Calculated properties

Calculations on the reaction O-Y(MeCp)2* + O3 → O-Y(MeCp)(MeCpO3)* (oxidant's insertion; following O-H* + Y(MeCp)3 → O-Y(MeCp)2* + MeCpH; the grafted Y is bonded to one O and one OH of the surface) on α-cristobalite SiO2(101) with 4.9 single silanols per nm² (1.63 nm² cell) with HSE06-D3(BJ)//r²SCAN+rVV10 (remark: not checked against measurements; an electron probably moves on adsorption; its electronic state is in doubt; one determinant describes ozone poorly; the surface has already gained unpaired spins) yield an activation barrier relative to the adsorbed state of 0.28 eV.